Simulation summary

1. amorphous InGaZnO$_{4}$, In atom (bonded to 6 O at 2.09 to 2.60 Å), sample 2, generated by quenching, no defect introduced: r2SCAN with semicore states (remark: such values missed their lab check, which had only other elements; a learned potential made the glass) quadrupole coupling C_Q of ¹¹⁵In 140 MHz
2. amorphous SiO$_{2}$ with 4.1 OH/nm², reaction O-H* + RuCp2 → O-Ru(C5H5)* + CpH (RuCp2 = bis(cyclopentadienyl)ruthenium) at a full inhibitor layer of (dimethylamino)trimethylsilane (bound by SiMe3(NMe2) + H* → SiC3H9* + C2H7N; 2.8 per nm²), 1.45 nm² of surface per supercell: HSE06-D3(BJ)//r2SCAN+rVV10 (remark: not checked against measurements; one patch of a glass that a learned potential made; the slab has a lower form) transition-state energy (relative to the separated reactants) 3.65 eV, activation barrier (from the adsorbed state) 4.22 eV, shift of the transition-state energy by the inhibitor (inhibited less uninhibited surface, each at its best site) 2.88 eV, reaction energy (from the separated reactants to the adsorbed products) 2.84 eV, reaction energy (from the separated reactants to the separated products) 2.33 eV
3. pristine Ru(0001), reaction Ru(dmbd)(CO)3 → Ru(dmbd)(CO)2* + CO* (Ru(dmbd)(CO)3 = tricarbonyl(2,3-dimethylbutadiene)ruthenium) at a full inhibitor layer of butanal (bound by butanal → C4H7O* + ½ H2; 3.8 per nm²), 1.57 nm² of surface per supercell: rev-vdW-DF2//r2SCAN+rVV10 (remark: not checked against measurements; an unconfirmed saddle; the inhibitors move aside, over an unknown barrier; the top may be a constrained point on the way into the layer) transition-state energy (relative to the separated reactants) 0.87 eV, activation barrier (from the adsorbed state) 1.37 eV
4. F-terminated amorphous HfO$_{2}$ (6.7 F nm⁻²), reaction F* + aniline → NHPh* + HF, in-plane cell area 1.19 nm², pressure of the gas 10 Pa: transition-state theory on rev-vdW-DF2//r2SCAN+rVV10 (remark: this method missed its lab check on sticking probabilities; includes a rearrangement of the surface; one patch of a glass that a learned potential made; the slab has a lower form) log10 of the net rate per site in s⁻¹, ignoring competing reactions (150 °C) -13.7, log10 of the net rate per site in s⁻¹, ignoring competing reactions (250 °C) -9.8, log10 of the net rate per site in s⁻¹, ignoring competing reactions (350 °C) -8.2, log10 of the net rate per site in s⁻¹, ignoring competing reactions (450 °C) -7.1